Calculated properties

ZnCd3Hg2O6 [Cm] / HSE06 / computed band gap 1.5 eV
Cs2IrOCl5 [Cmcm], N substituting for O, 1 in 4 / r²SCAN+rVV10 / total spin moment per cell 7 μB / largest local spin magnetic moment μ_spin 0.839 μB
Nb₈As₃P₅ [Cmm2], neutral P(As) defect (site 1 of 2), 32-atom supercell / r2SCAN / electronic density of states near the Fermi level (within about 0.4 eV) 0.250 states/eV per atom
zinc-blende ZnSe [F-43m], Pt substituting for Zn, 1 in 16 / optB88-vdW / total spin moment per cell 1.998 μB / largest local spin magnetic moment μ_spin 0.803 μB